When the zirconium iron germanide ZrFe₆Ge₆ (P6/mmm) (no spin) is calculated with DFT (r2SCAN), the calculated E_gap is 0.00 eV.

We ran HSE06@PBE on GaB₃N₂P₂ (P3m1) and found that its calculated E_gap is 1.08 eV.

When the Mo-Ru-Co compound Mo₂Ru₅Co (Amm2) is calculated with DFT (PBE), the calculated E_gap is 0.00 eV.

When a sheet of HfZrSn2Te8 is calculated with r²SCAN+rVV10, the calculated E_gap is 0.00 eV.

When Cu₂SiO₃ (Cmc2₁) is calculated with HSE03, the calculated E_gap is 2.63 eV.

We ran AM05 on the molybdenum aluminum carbide Mo₃AlC₂ (P6₃/mmc) (-2.4% biaxial strain in the (0001) plane) and found that its calculated E_gap is 0.00 eV.

We ran DFT (PBE) on Li8PbO6 (R-3) (+0.8% uniaxial strain along [0001]) and found that its calculated E_gap is 2.54 eV.

When the Mn-Ag-Zn compound Mn₃AgZn₄ (Cmmm) (on the lattice of Mn3CuZn4) is calculated with WC, the calculated E_gap is 0.00 eV.

When TiSi2C3 (P3m1) is calculated with revPBE, the calculated E_gap is 0.68 eV.

We ran hybrid DFT (HSE06) on ordered In₀.₂₅Ga₀.₇₅Se (P3m1) (on the lattice of InGa3S4) and found that its calculated E_gap is 1.44 eV.

We ran HSE06@PBE on gahnite (ZnAl₂O₄) (-3% biaxial strain in the (001) plane) and found that its calculated E_gap is 5.92 eV.

When AuTe₂I (Pmma) (-2.4% uniaxial strain along [010]) is calculated with DFT (PBEsol), the calculated E_gap is 0.00 eV.

When the Al-Cu compound AlCu (P4/mmm) (+1.5% biaxial strain in the (001) plane) is calculated with DFT (r2SCAN), the calculated E_gap is 0.00 eV. In experiments on unstrained AlCu (body-centered orthorhombic), the band gap is 0 eV (metallic, no gap).

We ran HSE06@PBE on ordered In₀.₇₅Ga₀.₂₅Se (P3m1) (+1% uniaxial strain along [11-20]) and found that its calculated E_gap is 0.88 eV.

When rhombohedral BaTiO3 (R3m) (+1.5% biaxial strain in the (0001) plane) is calculated with GW (G0W0 from LDA), the calculated E_gap is 4.13 eV. Experiment gives BaTiO3 (P4mm) a band gap of 3.3 eV (n-type).

When the cadmium zinc scandium oxide CdZn₂Sc₂O₆ (R3m) is calculated with DFT (PBE), the calculated E_gap is 1.29 eV.